| formula | space group | system | theory | remark | result | observed |
|---|---|---|---|---|---|---|
| AuCu6Sn5 | P-6m2, hexagonal | - | DFT (LDA) | - | DOS within ~0.4 eV of EF 0.375 states/eV per atom | - |
| geikielite (MgTiO3) | R-3 | H substituting for O, 1 in 24 | DFT-PBEsol | - | total spin magnetic moment of the cell 1 μ_B; largest single-site spin moment (m_max) 0.340 μ_B | - |
| La3SeS2 | P-3m1, trigonal | - | TM | - | DOS within ~0.4 eV of EF 0.568 states/eV per atom | - |
| (10-10)-oriented Hf2TlC MAX phase surface | - | slab thickness = 14.3 Å | DFT-HSE06 | doubtful: it includes the strain energy of another functional's geometry | surface energy σ 2.47 J/m2 | - |
| CoAsS | Pca21 | (010) surface, 5.5 Å film | mTASK | - | electron affinity (EA) 4.31 eV | - |
| In7P2Sb5 | Cm, monoclinic | neutral V_In (site 7 of 7), vs. pure elements, 42 atoms/cell | DFT-r2SCAN | - | defect formation energy 2.89 eV | - |
| Mn6BGe2 | P31m, trigonal | neutral Mn_Ge, vs. pure elements, 27 atoms/cell | DFT (LDA) | doubtful: it includes the strain energy of another functional's geometry | defect formation energy 2.75 eV | - |
| BaAu4As2 | C2/m, monoclinic | - | HISS | - | DOS within ~0.2 eV of EF 0.179 states/eV per atom | - |
| BaLaAuTe3 | Cmcm, orthorhombic | Mg_Au, 1-in-6 replacement | MACE-MPA-0 (machine-learned potential) | - | substitutional energy -0.70 eV | - |
| (111)-oriented Fe surface | Fm-3m, cubic | slab thickness = 7.9 Å | rMS-RPBEl | doubtful | surface energy σ 2.37 J/m2 | Fe (phase not stated): mean surface energy 2.1 J/m² (generally measured just below melting point) |
| Cd2ZnSSe2 | Cmc21, orthorhombic | Cu_Zn, 1-in-6 replacement | r²SCAN+D3(BJ) | - | total spin magnetic moment of the cell 1 μ_B; largest single-site spin moment (m_max) 0.340 μ_B | - |
| AgAlSiS4 | I-4, tetragonal | Pb_Al, 1-in-5 replacement | DFT-HSE06 | - | computed largest spacing between adjacent energy levels near the Fermi level 2.245 eV; computed ε(lowest unoccupied) − ε(highest occupied) 0.648 eV; total spin magnetic moment of the cell 1 μ_B; largest single-site spin moment (m_max) 0.133 μ_B | - |
| FePt2Ni | I-4m2, tetragonal | - | DFT-PBEsol | - | bulk modulus 242 GPa | - |
| (010)-oriented double perovskite La2NiTiO6 surface | - | slab thickness = 11.1 Å | DFT-HSE06 | - | ionization potential 6.41 eV | - |
| Np | P4/nmm | (100) surface, 6.8 Å film | DFT-HSE06 | - | WF 3.54 eV | - |
| (001)-oriented Ca2PN3 surface | Cmce, orthorhombic | slab thickness = 16.8 Å | r²SCAN+D3(BJ) | - | ionization potential 4.27 eV | - |
| (010)-oriented MnFe3Co2 surface | Cmmm, orthorhombic | slab thickness = 17.9 Å | vdW-DF-cx | doubtful: it includes the strain energy of another functional's geometry | surface energy σ 2.91 J/m2 | - |
| (001)-oriented La2Sb surface | Pnma, orthorhombic | slab thickness = 5.2 Å | DFT-r2SCAN | - | mean distance to the closest neighbouring atom 3.265 Å; separation of the film's two opposite outermost atomic planes 3.763 Å; smallest interatomic separation 3.216 Å | - |
| Fe3B4 | Immm, orthorhombic | Ga_B (9-fold site), 1-in-20 replacement | DFT-r2SCAN | - | DOS within ~0.4 eV of EF 0.439 states/eV per atom; degree of spin polarisation around EF -31.80 %; total spin magnetic moment of the cell 27.42 μ_B; largest single-site spin moment (m_max) 2.226 μ_B | - |
| ScRhPt2 | P4/mmm, tetragonal | Ta_Sc, 1-in-8 replacement | SOGGA | - | DOS within ~0.4 eV of EF 0.714 states/eV per atom | - |
| (10-10)-oriented Hf3Co2Zn3 surface | P-62m, hexagonal | slab thickness = 11.6 Å | DFT-r2SCAN | - | mean distance to the closest neighbouring atom 2.560 Å; separation of the film's two opposite outermost atomic planes 10.23 Å; smallest interatomic separation 2.459 Å | - |
| BaTeI | C2/m, monoclinic | neutral V_Ba, vs. pure elements, 30 atoms/cell | DFT-HSE06 | doubtful: it includes the strain energy of another functional's geometry | defect formation energy 5.36 eV | - |
| HfTaB4 | P6/mmm | neutral Hf-on-Ta antisite, 54-atom cell | r²SCAN+SOC | - | DOS within ~0.4 eV of EF 0.205 states/eV per atom | - |
| FeIr3 | P4/mmm | Bi substituting for Ir (site 2 of 2), 1 in 24 | PBEsol+SOC | doubtful | total spin magnetic moment of the cell 0.262 μ_B | - |